{"formula": "substitutional fluorine impurity (F_O) in amorphous In-Ga-Zn-O of composition In:Ga:Zn = 1:3:2", "xc": "HSE06", "remark": "a learned potential made the glass; not checked against measurements", "O vacancy filling energy standard deviation across sites (½F2 as the source, initial charge 0, final charge +1, Fermi energy at the CBM) [eV]": 0.30, "O vacancy filling energy standard deviation across sites (½F2 as the source, initial charge +2, final charge +1, Fermi energy at the CBM) [eV]": 0.68}
{"formula": "substitutional F on the O site in amorphous In-Zn-O (In:Zn = 1:3)", "xc": "HISS", "remark": "a learned potential made the glass; not checked against measurements; the sites that gave a value needn't be typical", "O vacancy filling energy standard deviation across sites (½F2 as the source, initial charge 0, final charge +1, Fermi energy at the CBM) [eV]": 0.40, "O vacancy filling energy standard deviation across sites (½F2 as the source, initial charge +2, final charge +1, Fermi energy at the CBM) [eV]": 0.46}
{"formula": "substitutional fluorine impurity (F_O) in amorphous In-Ga-Zn-O of composition In:Ga:Zn = 1:4:1", "xc": "HISS", "remark": "a learned potential made the glass; not checked against measurements", "O vacancy filling energy standard deviation across sites (½F2 as the source, initial charge 0, final charge +1, Fermi energy at the CBM) [eV]": 0.57, "O vacancy filling energy standard deviation across sites (½F2 as the source, initial charge +2, final charge +1, Fermi energy at the CBM) [eV]": 0.66}
{"formula": "substitutional fluorine impurity (F_O) in amorphous In-Ga-Zn-O of composition In:Ga:Zn = 4:2:3", "xc": "DD-PBE0", "remark": "a learned potential made the glass; not checked against measurements", "O vacancy filling energy standard deviation across sites (½F2 as the source, initial charge 0, final charge +1, Fermi energy at the CBM) [eV]": 0.30}
{"formula": "N_O in low-density a-InGaZnO4 (4.75 g/cm³)", "xc": "DD-PBE0", "remark": "a learned potential made the glass; not checked against measurements, and a related check on crystals missed", "O vacancy filling energy standard deviation across sites (½N2 as the source, initial charge 0, final charge -1, Fermi energy at the CBM) [eV]": 0.63}
{"formula": "Cl on O's site in amorphous In-Ga-Zn oxide (In:Ga:Zn = 4:1:1)", "xc": "DD-PBE0", "remark": "a learned potential made the glass; not checked against measurements; the sites that gave a value needn't be typical", "O vacancy filling energy standard deviation across sites (½Cl2 as the source, initial charge +2, final charge +1, Fermi energy at the CBM) [eV]": 0.67}
{"formula": "substitutional N on the O site in amorphous In-Zn-O (In:Zn = 1:1)", "xc": "DD-PBE0", "remark": "a learned potential made the glass; not checked against measurements, and a related check on crystals missed", "O vacancy filling energy standard deviation across sites (½N2 as the source, initial charge 0, final charge -1, Fermi energy at the CBM) [eV]": 0.34, "O vacancy filling energy standard deviation across sites (½N2 as the source, initial charge +2, final charge -1, Fermi energy at the CBM) [eV]": 0.57}
{"formula": "substitutional chlorine impurity (Cl_O) in amorphous In-Ga-Zn-O of composition In:Ga:Zn = 2:1:2", "xc": "HSE06", "remark": "a learned potential made the glass; not checked against measurements", "O vacancy filling energy standard deviation across sites (½Cl2 as the source, initial charge 0, final charge +1, Fermi energy at the CBM) [eV]": 0.38, "O vacancy filling energy standard deviation across sites (½Cl2 as the source, initial charge +2, final charge +1, Fermi energy at the CBM) [eV]": 0.57}